Q: What does HSE06 give for In on Si's site next to interstitial Si in diamond cubic Si (Fd-3m)?
A: The total magnetic moment in charge state +1 is 0 μ_B and the total magnetic moment in charge state 0 is 1 μ_B.

Q: What does r2SCAN+U give for a chemically disordered alloy of LaSc$_{0.75}$Ti$_{0.25}$O$_3$ (Pnma)?
A: The mean atomic volume is 13.1 Å³/atom.

Task: estimate the r2SCAN result for a defect pair of an O-for-N substitution and a N interstitial in w-aluminium nitride.
Answer: metastable acceptor ionization energy (0/-) 3.18 eV

Q: What does HSE06 give for a defect pair of a Mg-for-Ga substitution and a Ga interstitial in wurtzite gallium mononitride (remark: Mg_Ga–Ga_i(+2) has rearranged away from the named sites; shallow levels aren't counted)?
A: The equilibrium charge state over the whole gap is 2 e.